β-Ga2O3 film (C2/m phase, (001) orientation, free-standing, 6 cation layers), indexed on a 12.2 × 3.0 × 5.8 Å cell, 2×1 cell, with 1 × (O replaced by 2 Cl) on each face per 37 Å² cell by r²SCAN on r²SCAN+rVV10 geometries (remark: not checked against measurements) -> surface energy σ (mean of both faces, relative to the crystal and free HCl and H2O at 0 K) 0.8 J m⁻², energy relative to the bulk β (C2/m) phase and free HCl and H2O at 0 K 150.5 meV per cation, formation energy of the Cl-substituted slab from the clean slab and HCl with loss of H2O, per O replaced by 2 Cl (negative if favourable) -1.945 eV, absolute electrostatic potential energy difference between the vacuum regions on either side of the slab 0.00 eV
freestanding Hf0.5Zr0.5O2 membrane with (001) faces and 6 cation layers, derived from the antipolar orthorhombic Pbca polymorph, indexing cell: 10.0 × 5.2 × 5.1 Å, cation order: alternating Hf/Zr planes, biaxial strain: +1.5%, adsorbates: none by r²SCAN on r²SCAN+rVV10 geometries (remark: not checked against measurements) -> surface energy σ (mean of both faces, relative to the equally strained crystal) 1.8 J m⁻², energy relative to the unstrained bulk monoclinic (P21/c) phase 569.4 meV per cation, E_bulk(parent crystal, same strain) − E_bulk(monoclinic P21/c, unstrained) 58.2 meV per cation, absolute electrostatic potential energy difference between the vacuum regions on either side of the slab 0.01 eV
substrate-free HfO2 film 2 cation layers thick, cut parallel to the (001) plane of the monoclinic P21/c crystal, bare surfaces by r²SCAN+rVV10 (remark: not checked against measurements; it may have no barrier to the lower form; only metastable) -> surface energy σ (mean of both faces) 2.2 J m⁻², energy above the bulk monoclinic (P21/c) polymorph 1846.7 meV per cation, E_rel with respect to the lowest minimum located for this film 406 meV per cation, absolute electrostatic potential energy difference between the vacuum regions on either side of the slab 0.03 eV
NbAl3 (space group I4/mmm), (102) surface, axes: 3.8 × 3.8 × 8.6 Å by optB88-vdW//rev-vdW-DF2 (remark: not checked against measurements) -> surface energy σ 2.2 J m⁻²
Pd2Si (space group P-62m), (20-21) surface, outer planes as cut: Si/Pd/Pd/Pd at depths of 0.0/0.1/0.7/1.4 Å by r²SCAN+rVV10//rev-vdW-DF2 (remark: not checked against measurements; the surface reconstructs far from this termination) -> surface energy σ (at mid-range chemical potentials) 2.0 J m⁻²
unsupported AlN(100) film (NaCl structure, Fm-3m, 9 cation layers), bare surfaces by r²SCAN on r²SCAN+rVV10 geometries (remark: not checked against measurements) -> surface energy σ (mean of both faces) 1.5 J m⁻², E − E_bulk(wurtzite, P63mc) 504.4 meV per cation, energy of the crystal that it was cut from relative to the bulk wurtzite (P63mc) phase 331.0 meV per cation, absolute electrostatic potential energy difference between the vacuum regions on either side of the slab 0.00 eV
Pt2Si (space group I4/mmm), (112) surface, axes: 4.0 × 4.0 × 6.0 Å by optB88-vdW//rev-vdW-DF2 (remark: not checked against measurements) -> surface energy σ 1.5 J m⁻²
a free-standing (100) film of 6 cation layers cut from body-centred tetragonal (P42/mnm) ZnO, indexed on a 5.5 × 5.5 × 3.3 Å cell, bare by LDA on r²SCAN+rVV10 geometries (remark: not checked against measurements) -> surface energy σ (mean of both faces) 0.8 J m⁻², E − E_bulk(wurtzite, P63mc) 217.9 meV per cation, energy of the crystal that it was cut from relative to the bulk wurtzite (P63mc) phase 73.0 meV per cation, absolute electrostatic potential energy difference between the vacuum regions on either side of the slab 0.01 eV
substrate-free ZrO2 film 5 cation layers thick, cut parallel to the (-111) plane of the monoclinic P21/c crystal, 1 O adsorbed as peroxide per 44 Å² cell on each surface by LDA on r²SCAN+rVV10 geometries (remark: not checked against measurements) -> surface energy σ (mean of both faces, relative to the crystal and free O2 at 0 K) 1.2 J m⁻², energy with respect to the bulk monoclinic (P21/c) phase and isolated O2 at 0 K 333.3 meV per cation, adsorption energy per O atom as peroxide, relative to the bare film and O2 (negative if favorable) -0.250 eV, absolute electrostatic potential energy difference between the vacuum regions on either side of the slab 0.00 eV
cubic Ta (elemental tantalum) (space group Im-3m), (210) facet, off-cut from (110), not reconstructed by LDA on rescaled PBEsol geometries (remark: not checked against measurements) -> surface energy σ 2.9 J m⁻² [measured: Ta (Im-3m): mean surface energy = 2.5 J/m² (solid-vapor, at the melting point)]
cubic Mo (molybdenum) (space group Im-3m), (9 9 -2)-oriented surface, off-cut from (110), not reconstructed by r²SCAN+rVV10 on rescaled PBEsol geometries (remark: not checked against measurements) -> surface energy σ 3.5 J m⁻²
a free-standing (100) film of 7 cation layers cut from anatase (I41/amd) TiO2, bare by LDA on r²SCAN+rVV10 geometries (remark: not checked against measurements) -> surface energy σ (mean of both faces) 0.9 J m⁻², absolute electrostatic potential energy difference between the vacuum regions on either side of the slab 0.00 eV
free-standing fluorite (Fm-3m) CeO2(110) slab with 8 cation layers, 2 O adsorbed as peroxide per 42 Å² cell on each surface by r²SCAN+rVV10 (remark: not checked against measurements) -> surface energy σ (mean of both faces, relative to the crystal and free O2 at 0 K) 1.6 J m⁻², energy relative to the bulk cubic (fluorite, Fm-3m) phase and free O2 at 0 K 521.4 meV per cation, adsorption energy per O atom as peroxide, relative to the bare film and O2 (negative if favorable) 0.221 eV, absolute electrostatic potential energy difference between the vacuum regions on either side of the slab 0.00 eV, ΔIP vs. bare film (bulk VBM reference, mean of both surfaces) 1.28 eV
unsupported MgO(210) film (NaCl structure, Fm-3m, 26 cation layers), bare surfaces by r²SCAN on r²SCAN+rVV10 geometries (remark: not checked against measurements) -> surface energy σ (mean of both faces) 1.9 J m⁻², energy relative to the bulk rock salt (Fm-3m) phase 175.5 meV per cation, absolute electrostatic potential energy difference between the vacuum regions on either side of the slab 0.00 eV
cubic NiSi2 (nickel disilicide) (space group Fm-3m), (100) facet, outer planes as cut: Si2/Ni/Si2/Ni at depths of 0.0/1.4/2.7/4.1 Å by RPBE//rev-vdW-DF2 (remark: not checked against measurements) -> surface energy σ (at mid-range chemical potentials) 1.3 J m⁻²